Calculations on a single adsorbed Cu atom on Cu(111) with S coadsorbed at 0.25 ML with transition-state theory on r2SCAN+rVV10 (remark: not checked against measurements; the added element's arrangement is assumed) yield a rate per path of hopping in the easiest direction (25 °C) of 31000 s⁻¹, a rate per path of hopping in the easiest direction (100 °C) of 1.5e+06 s⁻¹, a rate per path of hopping in the easiest direction (250 °C) of 1.2e+08 s⁻¹ and a rate per path of hopping in the easiest direction (400 °C) of 1.4e+09 s⁻¹. With transition-state theory on r2SCAN+rVV10 with PBEsol's prefactor, we obtain for a single Rh adatom on the Rh_0.75Bi_0.25 surface alloy on Rh(111) (alloyed in the top layer only) (remark: not checked against measurements; the slab's magnetism may be an artefact; the added element's arrangement is assumed) a rate per path of hopping in the easiest direction (25 °C) of 280 s⁻¹, a rate per path of hopping in the easiest direction (100 °C) of 23000 s⁻¹, a rate per path of hopping in the easiest direction (250 °C) of 3.4e+06 s⁻¹ and a rate per path of hopping in the easiest direction (400 °C) of 5.5e+07 s⁻¹. With transition-state theory on r2SCAN+rVV10, we obtain for a single Zn adatom on clean TiN(100) (remark: this method missed its lab check on barriers; the program warned about an electronic state; only a scale, as the barrier is under 3 kT) a rate per path of hopping in the easiest direction (25 °C) of 2e+11 s⁻¹, a rate per path of hopping in the easiest direction (100 °C) of 2.6e+11 s⁻¹, a rate per path of hopping in the easiest direction (250 °C) of 3.6e+11 s⁻¹ and a rate per path of hopping in the easiest direction (400 °C) of 4.2e+11 s⁻¹. With transition-state theory on PBEsol with r2SCAN+rVV10's prefactor, we obtain for a single Cu adatom on one layer of pseudomorphic Pt on Ru(0001) (remark: not checked against measurements; the added element's arrangement is assumed) a rate per path of hopping in the easiest direction (25 °C) of 9.5e+09 s⁻¹, a rate per path of hopping in the easiest direction (100 °C) of 2.8e+10 s⁻¹ and a rate per path of hopping in the easiest direction (250 °C) of 9.9e+10 s⁻¹. Calculations on a single Pd adatom on the W(110) surface with transition-state theory on r2SCAN+rVV10 (remark: this method missed its lab check on barriers) yield a rate per path of hopping in the easiest direction (25 °C) of 2400 s⁻¹, a rate per path of hopping in the easiest direction (100 °C) of 140000 s⁻¹, a rate per path of hopping in the easiest direction (250 °C) of 1.3e+07 s⁻¹ and a rate per path of hopping in the easiest direction (400 °C) of 1.7e+08 s⁻¹. Calculations on a single Cu adatom on clean InAs(110) with transition-state theory on rev-vdW-DF2 with r2SCAN+rVV10's prefactor (remark: the same calculation in r2SCAN+rVV10 missed its lab check on barriers; the adatom is metastable, as it's lower once it enters or rearranges the surface; the prefactor is assumed, and may be tenfold off) yield a rate per path of hopping in the easiest direction (25 °C) of 5.3e+08 s⁻¹, a rate per path of hopping in the easiest direction (100 °C) of 2.7e+09 s⁻¹, a rate per path of hopping in the easiest direction (250 °C) of 1.7e+10 s⁻¹ and a rate per path of hopping in the easiest direction (400 °C) of 4.9e+10 s⁻¹. With transition-state theory on r2SCAN+rVV10, we obtain for a single Rh adatom on Si(111), with one F on each top Si atom (remark: this method missed its lab check on barriers; it lies within the top layers, so is no ordinary adatom; may depend on the cell and k-mesh; an idealized termination) a rate per path of hopping in the easiest direction (25 °C) of 4.5e-18 s⁻¹, a rate per path of hopping in the easiest direction (100 °C) of 3.4e-12 s⁻¹, a rate per path of hopping in the easiest direction (250 °C) of 1.7e-05 s⁻¹ and a rate per path of hopping in the easiest direction (400 °C) of 0.091 s⁻¹. With transition-state theory on r2SCAN+rVV10, we obtain for an isolated Mo adatom on a pseudomorphic Nb monolayer on Ta(110) (remark: not checked against measurements; the added element's arrangement is assumed) a rate per path of hopping in the easiest direction (25 °C) of 140000 s⁻¹, a rate per path of hopping in the easiest direction (100 °C) of 3.7e+06 s⁻¹, a rate per path of hopping in the easiest direction (250 °C) of 1.6e+08 s⁻¹ and a rate per path of hopping in the easiest direction (400 °C) of 1.3e+09 s⁻¹. Calculations on a single Co adatom on the Co_0.75Ta_0.25 surface alloy on Co(0001) (alloyed in the top layer only) with transition-state theory on r2SCAN+rVV10 with RPBE's prefactor (remark: not checked against measurements; the added element's arrangement is assumed) yield a rate per path of hopping in the easiest direction (25 °C) of 1.4 s⁻¹, a rate per path of hopping in the easiest direction (100 °C) of 440 s⁻¹, a rate per path of hopping in the easiest direction (250 °C) of 310000 s⁻¹ and a rate per path of hopping in the easiest direction (400 °C) of 1.2e+07 s⁻¹. With transition-state theory on r2SCAN+rVV10, we obtain for a single Au_ad on clean Al2O3(0001) (α phase) (remark: this method missed its lab check on barriers) a rate per path of hopping in the easiest direction (25 °C) of 1.1e+08 s⁻¹, a rate per path of hopping in the easiest direction (100 °C) of 7.7e+08 s⁻¹, a rate per path of hopping in the easiest direction (250 °C) of 6.8e+09 s⁻¹ and a rate per path of hopping in the easiest direction (400 °C) of 2.3e+10 s⁻¹. With transition-state theory on PBEsol, we obtain for a single Ru adatom on Zn(0001) (remark: the same calculation in r2SCAN+rVV10 missed its lab check on barriers; the adatom is partly embedded, or the surface buckles under it; the prefactor is assumed, and may be tenfold off) a rate per path of hopping in the easiest direction (25 °C) of 0.17 s⁻¹, a rate per path of hopping in the easiest direction (100 °C) of 110 s⁻¹, a rate per path of hopping in the easiest direction (250 °C) of 200000 s⁻¹ and a rate per path of hopping in the easiest direction (400 °C) of 1.4e+07 s⁻¹. Calculations on a single Y adatom on monolayer MoS2 with transition-state theory on HSE06//r2SCAN+rVV10 with r2SCAN+rVV10's prefactor (remark: the same calculation in r2SCAN+rVV10 missed its lab check on barriers; the program warned about an electronic state) yield a rate per path of hopping in the easiest direction (25 °C) of 4.4e+08 s⁻¹, a rate per path of hopping in the easiest direction (100 °C) of 2.8e+09 s⁻¹, a rate per path of hopping in the easiest direction (250 °C) of 2.4e+10 s⁻¹ and a rate per path of hopping in the easiest direction (400 °C) of 7.7e+10 s⁻¹. Calculations on a single W adatom on Mo(110) with Sn in a quarter of its top layer with transition-state theory on PBEsol with r2SCAN+rVV10's prefactor (remark: not checked against measurements; the added element's arrangement is assumed) yield a rate per path of hopping in the easiest direction (25 °C) of 3.5e-23 s⁻¹, a rate per path of hopping in the easiest direction (100 °C) of 3.5e-16 s⁻¹, a rate per path of hopping in the easiest direction (250 °C) of 3.2e-08 s⁻¹ and a rate per path of hopping in the easiest direction (400 °C) of 0.00085 s⁻¹. With transition-state theory on PBEsol with r2SCAN+rVV10's prefactor, we obtain for a single Ir adatom on the Ir_0.75Zr_0.25 surface alloy on Ir(111) (alloyed in the top layer only) (remark: not checked against measurements; functionals disagree on its spin; the added element's arrangement is assumed) a rate per path of hopping in the easiest direction (25 °C) of 0.011 s⁻¹, a rate per path of hopping in the easiest direction (100 °C) of 7.6 s⁻¹, a rate per path of hopping in the easiest direction (250 °C) of 13000 s⁻¹ and a rate per path of hopping in the easiest direction (400 °C) of 840000 s⁻¹. With transition-state theory on PBEsol with r2SCAN+rVV10's prefactor, we obtain for a single Ru adatom on the Nb(100) surface (remark: the same calculation in r2SCAN+rVV10 missed its lab check on barriers) a rate per path of hopping in the easiest direction (25 °C) of 1.2e-12 s⁻¹, a rate per path of hopping in the easiest direction (100 °C) of 1e-07 s⁻¹, a rate per path of hopping in the easiest direction (250 °C) of 0.041 s⁻¹ and a rate per path of hopping in the easiest direction (400 °C) of 53 s⁻¹. With transition-state theory on r2SCAN+rVV10 with PBEsol's prefactor, we obtain for Ru/Ti(0001) (single adatom, 3% biaxial compression) (remark: not checked against measurements; probably depends on the cell's size; the clean slab's structure differs between functionals) a rate per path of hopping in the easiest direction (25 °C) of 1.9e+08 s⁻¹, a rate per path of hopping in the easiest direction (100 °C) of 1.3e+09 s⁻¹, a rate per path of hopping in the easiest direction (250 °C) of 1.1e+10 s⁻¹ and a rate per path of hopping in the easiest direction (400 °C) of 3.6e+10 s⁻¹. With transition-state theory on RPBE with rev-vdW-DF2's prefactor, we obtain for a single Al adatom on bare cubic TaN(100), distorted (remark: the same calculation in r2SCAN+rVV10 missed its lab check on barriers; a soft, vacancy-free slab, unlike the real crystal) a rate per path of hopping in the easiest direction (25 °C) of 17 s⁻¹, a rate per path of hopping in the easiest direction (100 °C) of 3200 s⁻¹, a rate per path of hopping in the easiest direction (250 °C) of 1.3e+06 s⁻¹ and a rate per path of hopping in the easiest direction (400 °C) of 3.5e+07 s⁻¹. Calculations on a single Ir adatom on Al(111) with transition-state theory on r2SCAN+rVV10 (remark: this method missed its lab check on barriers; the adatom is metastable, as it's lower once it enters or rearranges the surface; the prefactor is assumed, and may be tenfold off) yield a rate per path of hopping in the easiest direction (25 °C) of 4.1e+09 s⁻¹, a rate per path of hopping in the easiest direction (100 °C) of 2.2e+10 s⁻¹, a rate per path of hopping in the easiest direction (250 °C) of 1.7e+11 s⁻¹ and a rate per path of hopping in the easiest direction (400 °C) of 5.5e+11 s⁻¹. With transition-state theory on HSE06//r2SCAN+rVV10 with r2SCAN+rVV10's prefactor, we obtain for a lone Ru adatom on an octahedrally coordinated (1T) HfS2 monolayer (remark: the same calculation in r2SCAN+rVV10 missed its lab check on barriers) a rate per path of hopping in the easiest direction (25 °C) of 2e-09 s⁻¹, a rate per path of hopping in the easiest direction (100 °C) of 3.9e-05 s⁻¹, a rate per path of hopping in the easiest direction (250 °C) of 3.0 s⁻¹ and a rate per path of hopping in the easiest direction (400 °C) of 1600 s⁻¹. Calculations on a single Rh adatom on diamond(111), with one H on each top C atom with transition-state theory on PBEsol (remark: the same calculation in r2SCAN+rVV10 missed its lab check on barriers; it has partly or wholly broken a bond of the surface; the prefactor is assumed, and may be tenfold off) yield a rate per path of hopping in the easiest direction (25 °C) of 2.6e-06 s⁻¹, a rate per path of hopping in the easiest direction (100 °C) of 0.016 s⁻¹, a rate per path of hopping in the easiest direction (250 °C) of 370 s⁻¹ and a rate per path of hopping in the easiest direction (400 °C) of 100000 s⁻¹.